According to HSEsol, the (110) surface of zinc-blende SiGe (space group F-43m) (3.9 Å film, hydrogen-capped) has a calculated minimum direct energy gap of 2.851 eV. According to PET-OMAD-S (machine-learned potential), Ge substituting for As in CuAu-I ordered InGaAs2 (1/16 substitution) has an energy of substitution of 0.9 eV. According to DFT (PBE), a neutral Ge vacancy (site 6 of 11) in Ge11Si (space group P3m1) (Si-rich environment, 48 atoms per supercell) has an E_f of 2.9 eV. At the SevenNet-l3i5 (machine-learned potential) level, the (010) facet of YVSi2 (space group Pmc21) (16.1 Å thick layer) shows a γ_surf of 1.3 J m-2. At the hybrid DFT (HSE06) level, As substituting for Se in Mg2SnZn3S3Se3 (space group P31m) (1/9 substitution) (remark: doubtful) shows a total spin magnetic moment of the cell of 1 Bohr magnetons. At the HSE06@PBE level, a sheet of ZrSSe (space group P3m1) (3 layers) (remark: doubtful) shows an ionisation energy of 6.3 eV. According to DFT (PBE), the (11-20) facet of WMoN2 (space group P3m1) (5.8 Å thick layer) has an electron affinity of 4.1 eV. At the DFT (PBEsol) level, PdNiIn3 (space group P3m1) shows a V/N of 19 Å³/atom.